DFT results

Task: estimate the r2SCAN result for a Ga atom (with a share of the trapped electrons; neighbours O at 1.87, 1.88 and 1.98 Å; nearest metal Ga at 2.53 Å; 1.46 Å from the defect) at an O vacancy (charge 0; the missing O was bonded to 2 Ga and 1 Zn; nearest metals Ga at 1.4 Å, Ga at 1.5 Å, Zn at 2.8 Å, In at 2.9 Å and In at 3.4 Å) in InGaZnO₄ in the amorphous state (remark: not checked against measurements; a learned potential made the glass; includes a lasting rearrangement of the glass; with the core hole its sign may differ).
Answer: Ga 1s binding energy shift without final-state effects, relative to the Ga average in the defect-free film 0.04 eV and initial-state contribution to the Ga 1s binding energy shift, referenced to the same atom with no defect present -0.13 eV